Formula  Space group  Case  Functional  Remark  Result
bare tungsten(110)  -  bis(ethylcyclopentadienyl)ruthenium adsorbed on a full inhibitor layer of pyridine (bound by pyridine → C5H4N* + ½ H2; 4.7 per nm²), 1.48 nm² cell  transition-state theory on optB88-vdW//r2SCAN+rVV10  not checked against measurements; with estimated vibrations  activation energy for molecular desorption from the Arrhenius equation at 250 °C 0.78 eV; common logarithm of k_des in s⁻¹ for the molecularly adsorbed species leaving intact at 150 °C 8.9; common logarithm of k_des in s⁻¹ for the molecularly adsorbed species leaving intact at 250 °C 10.7; common logarithm of k_des in s⁻¹ for the molecularly adsorbed species leaving intact at 350 °C 11.9
Ni(iPr-dad)2 adsorbed on Ni(111)  -  iPr-dad: 1,4-diisopropyl-1,4-diazabutadiene  optB88-vdW//rev-vdW-DF2  the same calculation in rev-vdW-DF2 missed its lab check  adsorption energy ΔE_ads (exothermic negative) -2.26 eV; formation energy (reference phases: Ni(s), CH4(g), NH3(g), H2(g)) 13.15 eV
bixbyite In2O3  Ia-3  interstitial F, in the lowest form on its migration path  hybrid DFT (HSE06)  not checked against measurements  lowest of the three principal elastic dipole components, charge -1, Fermi level pinned to the VBM (positive = lattice dilation) 4.5 eV; intermediate principal component of the defect elastic dipole in charge state -1, Fermi energy at the valence-band maximum, positive for a defect that expands the host 8.7 eV; maximum principal elastic dipole, charge -1, E_F − E_VBM = 0 (positive for expansion) 8.7 eV
the gas-phase dissociative ionization e⁻ + GeH(NMe2) → GeH + NMe2⁺ + 2 e⁻  -  -  PBE0-D3(BJ)//ωB97X-D3(BJ)  not checked against measurements; a ground state's spin is unsure; the ion is taken intact, though it has a lower isomer  thermochemical onset at 0 K 11.91 eV
cubic cobalt disilicide (CoSi2)  Fm-3m, cubic  free-standing wire, 0.62 nm across and running along [110],, 9 atoms per repeat, as Co3Si6  RPBE on rescaled r2SCAN geometries  not checked against measurements  energy ΔE above the bulk crystalline phase (T = 0 K) 0.893 eV per atom; effective surface energy γ_eff at 0 K (excess energy per nominal area) 1.72 J/m2
adsorbed SiH3OC(CH3)(CHC(CH3)(O)) on Mo(321)  -  -  RPBE//rev-vdW-DF2  the same calculation in rev-vdW-DF2 missed its lab check on binding energies; a lower, chelated state may have been missed; some starts fell apart, so it may be short-lived  Gibbs free energy change on adsorption (harmonic) at 200 °C and 10 Pa -1.05 eV; Gibbs free energy change on adsorption (harmonic) at 300 °C and 10 Pa -0.72 eV; Gibbs free energy change on adsorption (harmonic) at 400 °C and 10 Pa -0.39 eV
H-covered Si(001)-2×1 with rebonded SB steps  -  reaction BCl3(g) + H* → BCl2* + HCl(g) (exchange with a surface group; the two bonds swap partners) at a surface Si atom that is rebonded to a step, 4.73 nm² cell  rev-vdW-DF2//r2SCAN+rVV10  not checked against measurements  precursor-state adsorption energy before reaction (negative = bound) -0.29 eV; reaction energy after desorption of the gaseous product, relative to the separated reactants 0.63 eV; product-complex energy relative to the separated reactants (products adsorbed, not yet desorbed) 0.39 eV; energy cost of desorbing the gaseous product from the surface 0.24 eV
the reaction Al(N(CH3)2)2I* → Al(N(CH3)2)I* + N(CH3)2* on Al/Sc-terminated Al3Sc(111)  -  -  harmonic transition-state theory on r2SCAN+rVV10//rev-vdW-DF2  the same calculation in rev-vdW-DF2 missed its lab check on barriers  log10(k_1/s⁻¹), forward step, T = 200 °C 6.3; log10(k_1/s⁻¹), forward step, T = 300 °C 7.5; log10(k_1/s⁻¹), forward step, T = 400 °C 8.4; log10 k_b (s⁻¹ per site, unit coverages) at 300 °C 7.2; log10 of the reactive uptake coefficient per gas-surface collision at T = 300 °C 0.0